Calculated properties

Q: What does SevenNet-l3i5 (machine-learned potential) give for a sulfur-for-phosphorus substitution (next to 3 Ga and 1 In) in In4Ga4P3As5 [P3m1] (1 in 9)?
A: The energy of substitution is -0.5 eV.

Q: What does GGA-PBEsol give for a phosphorus-for-copper substitution in chalcopyrite copper aluminum disulfide [I-42d] (1 in 8)?
A: The energy of substitution is 3.0 eV.

Q: What does GGA-PBEsol give for a zirconium-for-strontium substitution in Sr2Pd6Ge3 [P31m] (1 in 6)?
A: The energy of substitution is 0.5 eV.

Task: estimate the WC result for an arsenic-for-phosphorus substitution in BaCu2P4 [Fddd] (1 in 24) (remark: doubtful: it includes the strain energy of another functional's geometry).
Answer: energy of substitution 0.4 eV